We ran scalar-relativistic LDA on a pair of neutral Mg and K atoms in vacuum (lowest electronic state obtained, classical binary collision, repulsive part of the potential only, energy in the centre-of-mass frame) (remark: not checked against measurements) and found that its transport cross section at 100 eV is 3.17 Å², its transport cross section at 300 eV is 1.59 Å², its transport cross section at 1000 eV is 0.712 Å² and its transport cross section at 3000 eV is 0.295 Å².
When a pair of neutral Cl and Cu atoms in vacuum (lowest electronic state obtained, classical binary collision, repulsive part of the potential only, energy in the centre-of-mass frame) is calculated with scalar-relativistic MP2 (remark: not checked against measurements), the transport cross section at 100 eV is 2.97 Å², the transport cross section at 300 eV is 1.80 Å², the transport cross section at 1000 eV is 0.964 Å² and the transport cross section at 3000 eV is 0.459 Å².
When an isolated pair of neutral Na and Ge atoms (lowest electronic state found, classical scattering by the repulsive part of the potential, by centre-of-mass energy) is calculated with scalar-relativistic Hartree-Fock (remark: not checked against measurements), the transport cross section at 100 eV is 2.89 Å², the transport cross section at 300 eV is 1.71 Å², the transport cross section at 1000 eV is 0.819 Å² and the transport cross section at 3000 eV is 0.372 Å².
We ran scalar-relativistic CCSD(T) on a pair of neutral Y and Zr atoms in vacuum (lowest electronic state obtained, classical binary collision, repulsive part of the potential only, energy in the centre-of-mass frame) (remark: not checked against measurements) and found that its transport cross section at 100 eV is 4.93 Å², its transport cross section at 300 eV is 3.12 Å² and its transport cross section at 1000 eV is 1.66 Å².
We ran scalar-relativistic r2SCAN on a pair of neutral Cu and Ta atoms in vacuum (lowest electronic state obtained, classical binary collision, repulsive part of the potential only, energy in the centre-of-mass frame) (remark: not checked against measurements) and found that its transport cross section at 100 eV is 4.11 Å², its transport cross section at 300 eV is 2.69 Å², its transport cross section at 1000 eV is 1.57 Å² and its transport cross section at 3000 eV is 0.888 Å².
We ran scalar-relativistic ωB97M-V on an isolated pair of neutral F and Sn atoms (lowest electronic state found, classical scattering by the repulsive part of the potential, by centre-of-mass energy) (remark: not checked against measurements) and found that its transport cross section at 100 eV is 3.24 Å², its transport cross section at 300 eV is 1.92 Å², its transport cross section at 1000 eV is 0.947 Å² and its transport cross section at 3000 eV is 0.439 Å².
When a pair of neutral Zn and Pt atoms in vacuum (lowest electronic state obtained, classical binary collision, repulsive part of the potential only, energy in the centre-of-mass frame) is calculated with scalar-relativistic ωB97M-V (remark: not checked against measurements), the transport cross section at 100 eV is 4.54 Å², the transport cross section at 300 eV is 2.92 Å², the transport cross section at 1000 eV is 1.66 Å² and the transport cross section at 3000 eV is 0.938 Å².
When a system of two uncharged Zr atoms in free space (lowest electronic state obtained, classical binary collision, repulsive part of the potential only, energy in the centre-of-mass frame) is calculated with scalar-relativistic CCSD(T) (remark: not checked against measurements), the transport cross section at 100 eV is 4.77 Å², the transport cross section at 300 eV is 3.08 Å² and the transport cross section at 1000 eV is 1.68 Å².
We ran scalar-relativistic MP2 on a pair of neutral N and Ta atoms in vacuum (lowest electronic state obtained, classical binary collision, repulsive part of the potential only, energy in the centre-of-mass frame) (remark: not checked against measurements) and found that its transport cross section at 100 eV is 2.61 Å².
When a pair of neutral Si and Co atoms in vacuum (lowest electronic state obtained, classical binary collision, repulsive part of the potential only, energy in the centre-of-mass frame) is calculated with scalar-relativistic Hartree-Fock (remark: not checked against measurements), the transport cross section at 100 eV is 2.92 Å², the transport cross section at 300 eV is 1.74 Å², the transport cross section at 1000 eV is 0.852 Å² and the transport cross section at 3000 eV is 0.392 Å².
We ran scalar-relativistic CCSD(T) on a pair of neutral As and W atoms in vacuum (lowest electronic state obtained, classical binary collision, repulsive part of the potential only, energy in the centre-of-mass frame) (remark: not checked against measurements; less sure, as one determinant describes the pair poorly) and found that its transport cross section at 100 eV is 4.70 Å².
We ran scalar-relativistic ωB97M-V on a pair of neutral O and Os atoms in vacuum (lowest electronic state obtained, classical binary collision, repulsive part of the potential only, energy in the centre-of-mass frame) (remark: not checked against measurements) and found that its transport cross section at 100 eV is 2.70 Å², its transport cross section at 300 eV is 1.73 Å², its transport cross section at 1000 eV is 0.933 Å² and its transport cross section at 3000 eV is 0.455 Å².
We ran scalar-relativistic PBE0 on an isolated pair of neutral Xe and W atoms (lowest electronic state found, classical scattering by the repulsive part of the potential, by centre-of-mass energy) (remark: not checked against measurements) and found that its transport cross section at 100 eV is 5.99 Å², its transport cross section at 300 eV is 3.82 Å², its transport cross section at 1000 eV is 2.16 Å² and its transport cross section at 3000 eV is 1.21 Å².
When a pair of neutral Zn and Ge atoms in vacuum (lowest electronic state obtained, classical binary collision, repulsive part of the potential only, energy in the centre-of-mass frame) is calculated with scalar-relativistic PBE0 (remark: not checked against measurements), the transport cross section at 100 eV is 3.65 Å², the transport cross section at 300 eV is 2.33 Å², the transport cross section at 1000 eV is 1.27 Å² and the transport cross section at 3000 eV is 0.646 Å².
We ran scalar-relativistic PBE0 on an isolated pair of neutral P and Pb atoms (lowest electronic state found, classical scattering by the repulsive part of the potential, by centre-of-mass energy) (remark: not checked against measurements) and found that its transport cross section at 100 eV is 4.35 Å², its transport cross section at 300 eV is 2.68 Å², its transport cross section at 1000 eV is 1.44 Å² and its transport cross section at 3000 eV is 0.726 Å².
When a pair of neutral P and Cd atoms in vacuum (lowest electronic state obtained, classical binary collision, repulsive part of the potential only, energy in the centre-of-mass frame) is calculated with scalar-relativistic ωB97M-V (remark: not checked against measurements), the transport cross section at 100 eV is 3.82 Å², the transport cross section at 300 eV is 2.35 Å², the transport cross section at 1000 eV is 1.23 Å² and the transport cross section at 3000 eV is 0.591 Å².